First-principles data

| formula | case | functional | remark | result |
|---|---|---|---|---|
| bare amorphous Al2O3 substrate | Ti atom (bonded to 4 Cl, and to 2 O of the surface) of intact adsorbed TiCl4, coverage 0.90 per nm² | r²SCAN ΔSCF on r²SCAN+rVV10 geometries | not checked against measurements; one small patch, and a learned potential made the glass; at best metastable, as a reacted form is lower; less sure for a transition metal in a compound | initial-state part of the Ti 2p3/2 shift (relative to Ti bonded to 4 Cl in gaseous TiCl4) 0.54 eV |
| hydroxylated anatase TiO2(001), with 4.7 terminal OH per nm² | surface Ti atom (bonded to 5 O, and to O of the adsorbate; 1.6 Å below the adsorbate-free surface's top heavy atom; one of 2 alike) beside intact adsorbed Si(nPr)(OMe)3, coverage 0.78 per nm² | r²SCAN ΔSCF on r²SCAN+rVV10 geometries | its lab check passed, but had no case like this; the real surface's full reconstruction is left out; less sure for a transition metal in a compound | initial-state part of the Ti 2p3/2 shift (relative to the substrate's own line) -0.21 eV |
| clean (110) surface of InAs | Ti atom (in Cl3Ti; bonded to 3 Cl, and to As of the surface) of the adsorbed product of the step TiCl4 → TiCl3* + Cl*, coverage 0.64 per nm² | r²SCAN ΔSCF on r²SCAN+rVV10 geometries | not checked against measurements; the product may have lower forms; less sure for a transition metal in a compound | initial-state part of the Ti 2p3/2 shift (relative to Ti bonded to 4 Cl in gaseous TiCl4) -0.68 eV |
| AlN(10-10), with one NH2 on each top Al and one H on each top N | Ti atom (bonded to 4 Cl, and to 2 N of the surface) of intact adsorbed TiCl4, coverage 1.08 per nm² | r²SCAN ΔSCF on r²SCAN+rVV10 geometries | not checked against measurements; less sure for a transition metal in a compound | initial-state part of the Ti 2p3/2 shift (relative to Ti bonded to 4 Cl in gaseous TiCl4) -1.51 eV |